First-principles data

[hybrid DFT (HSE06)] O_i in a-In-Ga-Zn-O (In:Ga:Zn = 1:3:2), at a site where it rests at charge 0 as a peroxide ion, with O bonded to Ga at 1.87 Å, Zn at 2.05 Å, and O bonded to Zn at 2.07 Å, In at 2.14 Å, Fermi level at the conduction band minimum, against ½O2 (remark: a learned potential made the glass; not checked against measurements, and a related check on crystals missed; one site in one model): E_form, charge state 0 = 1.06 eV, E_form, charge state -2 = -1.32 eV
[optB88-vdW//rev-vdW-DF2] reaction Ir(CH2CHCH2)(CO)3(g) + 1/2 H2(g) → Ir(s) + CH3CHCH2(g) + 3 CO(g) (remark: this method missed its lab check, putting depositions too far uphill): ΔEel for the reaction = 1.31 eV, ΔG at 200 °C with each gas at 1 bar = -0.54 eV, ΔG at 300 °C with each gas at 1 bar = -0.91 eV, ΔG at 400 °C with each gas at 1 bar = -1.27 eV